Simulation summary

We ran transition-state theory on r2SCAN+rVV10 on the reaction [C5H12O2Si]H* + RuO4 → [C5H12O2Si]ORuO2(OH)* at a full inhibitor layer of trimethoxy(propyl)silane (bound by Si(nPr)(OMe)3 + H* → SiC5H13O2* + CH4O; 2.8 per nm²), less one molecule per cell, on a-SiO₂ with a surface OH coverage of 4.1 per nm² (1.45 nm² cell, gas at 10 Pa) (remark: not checked against measurements; one patch of a glass that a learned potential made; the slab has a lower form; with estimated vibrations) and found that its log10 of the net rate per site in s⁻¹, ignoring competing reactions (150 °C) is -2.6, its log10 of the net rate per site in s⁻¹, ignoring competing reactions (250 °C) is -2.1 and its log10 of the net rate per site in s⁻¹, ignoring competing reactions (350 °C) is -1.8.